{"formula": "Ir(hfac) adsorbed on Ir(211)", "case": "hfac: hexafluoroacetylacetonate", "xc": "rev-vdW-DF2", "shortest bond from adsorbate Ir to surface Ir [angstrom]": 2.53, "shortest adsorbate-to-substrate C–Ir bond distance [angstrom]": 2.12, "shortest adsorbate-to-substrate O–Ir bond distance [angstrom]": 2.05, "internal Ir-O bond length of the adsorbate [angstrom]": 1.98, "longest intra-adsorbate O-C bond length [angstrom]": 1.36, "longest carbon-carbon bond length in the adsorbate [angstrom]": 1.54}